{"compound": "Al8P7As", "space_group": "Pmm2, No. 25", "method": "DFT (PBE)", "lowest zone-center optical phonon frequency (negative if imaginary) [1/cm]": 85.44}
{"compound": "MgCd2S2Se", "space_group": "P3m1, No. 156", "system": "under biaxial strain of -0.8% in the (11-20) plane", "method": "MACE-MPA-0 (machine-learned potential)", "lowest zone-center optical phonon frequency (negative if imaginary) [1/cm]": 28.64}
{"compound": "aluminum monoxycarbide (Al2CO)", "space_group": "P-6m2, No. 187", "system": "under 6 GPa", "method": "SevenNet-0+D3(BJ) (machine-learned potential)", "lowest zone-center optical phonon frequency (negative if imaginary) [1/cm]": 275.1}
{"compound": "HfWZr2Si4", "space_group": "Pm, No. 6", "method": "PET-OMat-S (machine-learned potential)", "lowest zone-center optical phonon frequency (negative if imaginary) [1/cm]": 111.2}
{"compound": "In5Al2N7", "space_group": "C2", "method": "PET-OMat-S (machine-learned potential)", "lowest zone-center optical phonon frequency (negative if imaginary) [1/cm]": 109.1}
{"compound": "IrCo2Ni", "space_group": "P4/mmm", "method": "MACE-MPA-0 (machine-learned potential)", "lowest zone-center optical phonon frequency (negative if imaginary) [1/cm]": 111.3}
{"compound": "Ti", "space_group": "P6/mmm", "system": "at 2 GPa", "method": "DFT (PBE)", "lowest zone-center optical phonon frequency (negative if imaginary) [1/cm]": 137.9}
{"compound": "Pb2HfTiO6", "space_group": "P4mm, No. 99", "method": "MACE-MPA-0 (machine-learned potential)", "lowest zone-center optical phonon frequency (negative if imaginary) [1/cm]": 18.24}
{"compound": "ZrAgZnC2", "space_group": "I-4m2, No. 119", "system": "under 1.5 GPa", "method": "DFT (PBE)", "lowest zone-center optical phonon frequency (negative if imaginary) [1/cm]": 18.30}
{"compound": "Y3InN4", "space_group": "R-3m, No. 166", "method": "DFT (PBE)", "lowest zone-center optical phonon frequency (negative if imaginary) [1/cm]": 80.64}
{"compound": "trigonal tellurium", "space_group": "P3221, No. 154", "system": "under biaxial strain of +1.6% in the (0001) plane", "method": "PET-MAD-S 1.6+D3(BJ) (machine-learned potential)", "lowest zone-center optical phonon frequency (negative if imaginary) [1/cm]": 87.12}
{"compound": "LiPdGa2", "space_group": "Fm-3m, No. 225", "method": "PET-MAD-S 1.6 (machine-learned potential)", "lowest zone-center optical phonon frequency (negative if imaginary) [1/cm]": 135.8}
{"compound": "Si2GeSn", "space_group": "P-4m2", "system": "+1% biaxial strain in the (001) plane", "method": "GFN1-xTB (tight binding)", "lowest zone-center optical phonon frequency (negative if imaginary) [1/cm]": 44.58}
{"compound": "WGeSi", "space_group": "I4mm, No. 107", "method": "SevenNet-l3i5 (machine-learned potential)", "lowest zone-center optical phonon frequency (negative if imaginary) [1/cm]": 157.1}
{"compound": "ThB6", "space_group": "Pm-3m", "system": "+0.8% biaxial strain in the (001) plane", "method": "DFT (PBEsol)", "lowest zone-center optical phonon frequency (negative if imaginary) [1/cm]": 173.0}
{"compound": "GeSi7", "space_group": "Cm, No. 8", "method": "DFT (PBEsol)", "lowest zone-center optical phonon frequency (negative if imaginary) [1/cm]": 89.96}
{"compound": "Ba2HfZrN4", "space_group": "P4mm, No. 99", "method": "MACE-MPA-0 (machine-learned potential)", "lowest zone-center optical phonon frequency (negative if imaginary) [1/cm]": 76.88}
{"compound": "VWO5", "space_group": "Amm2", "method": "SevenNet-0 (machine-learned potential)", "lowest zone-center optical phonon frequency (negative if imaginary) [1/cm]": -406.6}
{"compound": "Ba2CaTeO6", "space_group": "Fm-3m", "system": "at 6 GPa", "method": "DFT (PBE)", "lowest zone-center optical phonon frequency (negative if imaginary) [1/cm]": -53.05, "average high-frequency dielectric constant": 3.990}
{"compound": "Zr2GaBiTe2", "space_group": "P-4m2, No. 115", "method": "MACE-MPA-0 (machine-learned potential)", "lowest zone-center optical phonon frequency (negative if imaginary) [1/cm]": 65.89}
{"compound": "MgAgCd2", "space_group": "Fm-3m, No. 225", "method": "DFT (PBE)", "lowest zone-center optical phonon frequency (negative if imaginary) [1/cm]": 92.05}
{"compound": "BaZrS3", "space_group": "P63/mmc", "method": "DFT (PBEsol)", "lowest zone-center optical phonon frequency (negative if imaginary) [1/cm]": -31.11}
{"compound": "SrAl2ZrO6", "space_group": "R32, No. 155", "method": "SevenNet-0+D3(BJ) (machine-learned potential)", "lowest zone-center optical phonon frequency (negative if imaginary) [1/cm]": -224.0}
{"compound": "zinc-blende InP", "space_group": "F-43m", "system": "+2.4% biaxial strain in the (001) plane", "method": "GFN1-xTB (tight binding)", "lowest zone-center optical phonon frequency (negative if imaginary) [1/cm]": 319.9}